Simulation summary

harmonic transition-state theory on rev-vdW-DF2 gives CH<sub>3</sub>C(C)C(CH)CH<sub>3</sub>(ads) → CH<sub>3</sub>C(C)C(C)CH<sub>3</sub>(ads) + H(ads) on the Ru(10-11) surface (remark: this method missed its lab check on barriers) a log10 of the forward rate constant in s⁻¹ (200 °C) of 9.8, a log10 of the forward rate constant in s⁻¹ (300 °C) of 10.4, a log10 of the forward rate constant in s⁻¹ (400 °C) of 10.9 and a log10 of the backward rate constant in s⁻¹ (300 °C, per site at unit coverages) of 4.9.

harmonic transition-state theory on rev-vdW-DF2 gives the reaction Ti(N(CH3)2)Cl2* → TiCl2* + N(CH3)2* on Si/Ti-terminated C54-TiSi2(131) (axes a < b < c) (remark: this method missed its lab check on barriers) a log10 of the forward rate constant in s⁻¹ (200 °C) of -0.6, a log10 of the forward rate constant in s⁻¹ (300 °C) of 1.6, a log10 of the forward rate constant in s⁻¹ (400 °C) of 3.1 and a log10 of the backward rate constant in s⁻¹ (300 °C, per site at unit coverages) of 2.6.

harmonic transition-state theory on optB88-vdW//rev-vdW-DF2 predicts that *Mo(NH<sub>3</sub>)F → *Mo(NH<sub>2</sub>)(HF) on β-Mo<sub>2</sub>N(001) (Mo/N termination) (remark: the same calculation in rev-vdW-DF2 missed its lab check on barriers; probably too high; no saddle, and the path may rise further) has a log10 of the forward rate constant in s⁻¹ (200 °C) of -3.8, a log10 of the forward rate constant in s⁻¹ (300 °C) of -0.6, a log10 of the forward rate constant in s⁻¹ (400 °C) of 1.7 and a log10 of the backward rate constant in s⁻¹ (300 °C) of 7.7.

harmonic transition-state theory on optB88-vdW//rev-vdW-DF2 gives the reaction Al(C2H5)(hfac)* → Al(C2H5)* + hfac* on Al-terminated θ-CuAl2(001) (hfac: hexafluoroacetylacetonate) (remark: the same calculation in rev-vdW-DF2 missed its lab check on barriers; no saddle was found on the path) a log10 of the forward rate constant in s⁻¹ (200 °C) of 0.9, a log10 of the forward rate constant in s⁻¹ (300 °C) of 3.3 and a log10 of the forward rate constant in s⁻¹ (400 °C) of 5.0.

harmonic transition-state theory on optB88-vdW//rev-vdW-DF2 predicts that the reaction SiCl3I* → SiCl2I* + Cl* on Co/Si-terminated CoSi(100) (remark: the same calculation in rev-vdW-DF2 missed its lab check on barriers; DFT didn't follow the whole path) has a log10 of the forward rate constant in s⁻¹ (200 °C) of 10.2, a log10 of the forward rate constant in s⁻¹ (300 °C) of 10.6, a log10 of the forward rate constant in s⁻¹ (400 °C) of 10.8, a log10 of the backward rate constant in s⁻¹ (300 °C, per site at unit coverages) of -1.6 and a log10 of the reaction probability per collision from the gas (300 °C) of 0.0.

harmonic transition-state theory on rev-vdW-DF2 predicts that c-[C(CH<sub>2</sub>CH<sub>3</sub>)(O)CHCHCHCH]* → CH<sub>3</sub>CH<sub>2</sub>C(O)CHCHCHCH* on Rh(111) (remark: this method missed its lab check on barriers) has a log10 of the forward rate constant in s⁻¹ (200 °C) of 7.1, a log10 of the forward rate constant in s⁻¹ (300 °C) of 8.2, a log10 of the forward rate constant in s⁻¹ (400 °C) of 9.0 and a log10 of the backward rate constant in s⁻¹ (300 °C) of 3.8.

harmonic transition-state theory on r2SCAN+rVV10//rev-vdW-DF2 predicts that the CHCHCHCHCO* + O* → CCHCHCHCO* + OH* step on the (0001) surface of Co (remark: the same calculation in rev-vdW-DF2 missed its lab check on barriers) has a log10 of the forward rate constant in s⁻¹ (200 °C, per site at unit coverages) of 3.0, a log10 of the forward rate constant in s⁻¹ (300 °C, per site at unit coverages) of 4.8 and a log10 of the forward rate constant in s⁻¹ (400 °C, per site at unit coverages) of 6.1.

harmonic transition-state theory on rev-vdW-DF2 gives the reaction Cu(iPr-amd)* + O* → Cu* + CH3CH(CH3)NC(CH3)(O)NCH(CH3)CH3* on Cu(111) (iPr-amd: N,N'-diisopropylacetamidinate) (remark: this method missed its lab check on barriers) a log10 of the forward rate constant in s⁻¹ (200 °C, per site at unit coverages) of -5.0, a log10 of the forward rate constant in s⁻¹ (300 °C, per site at unit coverages) of -2.0, a log10 of the forward rate constant in s⁻¹ (400 °C, per site at unit coverages) of 0.1 and a log10 of the backward rate constant in s⁻¹ (300 °C, per site at unit coverages) of 11.7.

harmonic transition-state theory on r2SCAN+rVV10//rev-vdW-DF2 predicts that the elementary step Co(CO)<sub>3</sub>(NO)* + * → Co(CO)<sub>3</sub>* + NO* on Si-terminated CoSi<sub>2</sub>(111) (remark: the same calculation in rev-vdW-DF2 missed its lab check on barriers; the path may rise further; only an estimate, as no saddle converged) has a log10 of the forward rate constant in s⁻¹ (200 °C) of 7.8, a log10 of the forward rate constant in s⁻¹ (300 °C) of 8.5, a log10 of the forward rate constant in s⁻¹ (400 °C) of 9.0, a log10 of the backward rate constant in s⁻¹ (300 °C, per site at unit coverages) of -2.8 and a log10 of the reaction probability per collision from the gas (300 °C) of -4.6.

harmonic transition-state theory on RPBE//rev-vdW-DF2 predicts that the surface reaction NH<sub>3</sub>_ads → NH<sub>2</sub>_ads + H_ads on Mo(110) with 1.1 × 10¹⁴ cm⁻² of preadsorbed C<sub>6</sub>H<sub>6</sub> (slab area 1.75 × 10⁻¹⁴ cm² per cell) has a log10 of the forward rate constant in s⁻¹ (200 °C) of 3.9, a log10 of the forward rate constant in s⁻¹ (300 °C) of 5.3, a log10 of the forward rate constant in s⁻¹ (400 °C) of 6.4 and a log10 of the backward rate constant in s⁻¹ (300 °C, per site at unit coverages) of -0.8.

harmonic transition-state theory on RPBE//rev-vdW-DF2 predicts that the surface reaction Mo(OH)Cl<sub>4</sub>(ads) + H(ads) → MoCl<sub>4</sub>(ads) + H<sub>2</sub>O(ads) on Si-terminated hexagonal MoSi<sub>2</sub>(10-11) (remark: the surface itself rearranges; the saddle is only one stage's, and another may be higher; DFT didn't follow the whole path) has a log10 of the forward rate constant in s⁻¹ (200 °C, per site at unit coverages) of -7.1, a log10 of the forward rate constant in s⁻¹ (300 °C, per site at unit coverages) of -3.5, a log10 of the forward rate constant in s⁻¹ (400 °C, per site at unit coverages) of -1.1 and a log10 of the backward rate constant in s⁻¹ (300 °C, per site at unit coverages) of 2.2.

harmonic transition-state theory on rev-vdW-DF2 gives the reaction star-C4* → CCC* + C* on Si-terminated PtSi(011) (axes b < a < c) (star-C4: three bare carbon atoms around a fourth) (remark: this method missed its lab check on barriers; the surface itself rearranges) a log10 of the forward rate constant in s⁻¹ (200 °C) of 6.3, a log10 of the forward rate constant in s⁻¹ (300 °C) of 7.5, a log10 of the forward rate constant in s⁻¹ (400 °C) of 8.4 and a log10 of the backward rate constant in s⁻¹ (300 °C, per site at unit coverages) of 1.1.

harmonic transition-state theory on rev-vdW-DF2 gives the bond-breaking step that turns adsorbed CH<sub>3</sub>Cl into adsorbed CH<sub>3</sub> plus chlorine adatom on Al/Ir-terminated IrAl(110) (remark: this method missed its lab check on barriers) a log10 of the forward rate constant in s⁻¹ (200 °C) of 4.7, a log10 of the forward rate constant in s⁻¹ (300 °C) of 6.3, a log10 of the forward rate constant in s⁻¹ (400 °C) of 7.5, a log10 of the backward rate constant in s⁻¹ (300 °C, per site at unit coverages) of -3.3 and a log10 of the reaction probability per collision from the gas (300 °C) of -5.5.

harmonic transition-state theory on RPBE//rev-vdW-DF2 gives COOH(ads) → CO<sub>2</sub>(ads) + H(ads) on the Ir(111) surface a log10 of the forward rate constant in s⁻¹ (200 °C) of 3.2, a log10 of the forward rate constant in s⁻¹ (300 °C) of 4.9, a log10 of the forward rate constant in s⁻¹ (400 °C) of 6.1 and a log10 of the backward rate constant in s⁻¹ (300 °C, per site at unit coverages) of -0.3.

harmonic transition-state theory on RPBE//rev-vdW-DF2 gives the reaction AlH2(dmap)* → AlH2* + dmap* on Al/Ni-terminated NiAl(110) (dmap: 1-dimethylamino-2-propoxide) (remark: only an estimate, as no saddle converged) a log10 of the forward rate constant in s⁻¹ (200 °C) of -3.6, a log10 of the forward rate constant in s⁻¹ (300 °C) of -0.7, a log10 of the forward rate constant in s⁻¹ (400 °C) of 1.4, a log10 of the backward rate constant in s⁻¹ (300 °C, per site at unit coverages) of 7.6 and a log10 of the reaction probability per collision from the gas (300 °C) of -11.4.

harmonic transition-state theory on RPBE//rev-vdW-DF2 predicts that scission of surface-bound CH<sub>3</sub>C into surface-bound CH<sub>3</sub> and a carbon adatom on the Si termination of NiSi<sub>2</sub>(111) (remark: a stray imaginary mode, so a lower structure may lie near) has a log10 of the forward rate constant in s⁻¹ (200 °C) of -8.6, a log10 of the forward rate constant in s⁻¹ (300 °C) of -4.6, a log10 of the forward rate constant in s⁻¹ (400 °C) of -1.9 and a log10 of the backward rate constant in s⁻¹ (300 °C, per site at unit coverages) of -2.6.

harmonic transition-state theory on optB88-vdW//rev-vdW-DF2 gives the elementary step Ta(NH<sub>3</sub>)I<sub>4</sub>* → Ta(NH<sub>2</sub>)I<sub>4</sub>* + H* on the N-terminated (10-11) surface of ε-phase TaN (remark: the same calculation in rev-vdW-DF2 missed its lab check on barriers; only an estimate, as no saddle converged; further bonds break past the saddle) a log10 of the forward rate constant in s⁻¹ (200 °C) of 5.8, a log10 of the forward rate constant in s⁻¹ (300 °C) of 7.0, a log10 of the forward rate constant in s⁻¹ (400 °C) of 7.9 and a log10 of the backward rate constant in s⁻¹ (300 °C, per site at unit coverages) of -5.1.

harmonic transition-state theory on r2SCAN+rVV10//rev-vdW-DF2 gives the reaction Sc(cyclo[CCHCHCHCH])* → Sc* + cyclo[CCHCHCHCH]* on Al/Sc-terminated Al3Sc(111) precovered with 13.8 Al per nm² (1.16 nm² cell) (remark: the same calculation in rev-vdW-DF2 missed its lab check on clean surfaces' barriers; the surface itself rearranges; DFT didn't follow the whole path) a log10 of the forward rate constant in s⁻¹ (200 °C) of -13.3, a log10 of the forward rate constant in s⁻¹ (300 °C) of -8.7 and a log10 of the forward rate constant in s⁻¹ (400 °C) of -5.5.

harmonic transition-state theory on r2SCAN+rVV10//rev-vdW-DF2 gives the reaction Al(CH3)3Cl* + TiCpCl2* → Ti(CH3)CpCl2* + Al(CH3)2Cl* on Al-terminated Al3Ti(110) (remark: the same calculation in rev-vdW-DF2 missed its lab check on barriers; may include the slab's own magnetism; only an estimate, as no saddle converged) a log10 of the forward rate constant in s⁻¹ (200 °C, per site at unit coverages) of -3.6, a log10 of the forward rate constant in s⁻¹ (300 °C, per site at unit coverages) of -0.5 and a log10 of the forward rate constant in s⁻¹ (400 °C, per site at unit coverages) of 1.7.

harmonic transition-state theory on RPBE//rev-vdW-DF2 gives the reaction Al(N(CH3)2)3* + TaF5* → Al(N(CH3)2)3F* + TaF4* on Al-terminated Al3Ta(110) (remark: the barrier may be too low, as DFT didn't follow the whole path) a log10 of the forward rate constant in s⁻¹ (200 °C, per site at unit coverages) of 5.3, a log10 of the forward rate constant in s⁻¹ (300 °C, per site at unit coverages) of 6.7, a log10 of the forward rate constant in s⁻¹ (400 °C, per site at unit coverages) of 7.7 and a log10 of the backward rate constant in s⁻¹ (300 °C, per site at unit coverages) of 7.3.

harmonic transition-state theory on r2SCAN+rVV10//rev-vdW-DF2 gives the reaction SiCl<sub>2</sub>F<sub>2</sub>* → SiCl<sub>2</sub>F* + F* on Ru/Si-terminated CsCl-type RuSi(110) (remark: the same calculation in rev-vdW-DF2 missed its lab check on barriers; DFT didn't follow the whole path) a log10 of the forward rate constant in s⁻¹ (200 °C) of 2.2, a log10 of the forward rate constant in s⁻¹ (300 °C) of 3.9, a log10 of the forward rate constant in s⁻¹ (400 °C) of 5.1, a log10 of the backward rate constant in s⁻¹ (300 °C, per site at unit coverages) of -0.1 and a log10 of the reaction probability per collision from the gas (300 °C) of -8.8.

harmonic transition-state theory on r2SCAN+rVV10//rev-vdW-DF2 predicts that the reaction CH3C(CH)CH2* + O* → CH3C(CH)CH* + OH* on W(110) (remark: the same calculation in rev-vdW-DF2 missed its lab check on barriers) has a log10 of the forward rate constant in s⁻¹ (200 °C, per site at unit coverages) of -0.7, a log10 of the forward rate constant in s⁻¹ (300 °C, per site at unit coverages) of 1.7, a log10 of the forward rate constant in s⁻¹ (400 °C, per site at unit coverages) of 3.4 and a log10 of the backward rate constant in s⁻¹ (300 °C, per site at unit coverages) of 7.9.